Calculated properties

When H/a-InGaZnO₄ (6.9 atoms nm⁻² adsorbed on the clean surface) (in-plane supercell area: 1.16 nm2) is calculated with r2SCAN+rVV10 (remark: a rebuilt layer, which a real surface needn't reach; from a provisional projection; one patch of a glass that a learned potential made), the mean ICOHP of the intact back bonds to Ga, In, Zn before the modification (surface O bonded to 1 H of the added atoms) is -4.40 eV and the mean ICOHP of the intact back bonds to Ga, In, Zn after the modification (surface O bonded to 1 H of the added atoms) is -4.05 eV.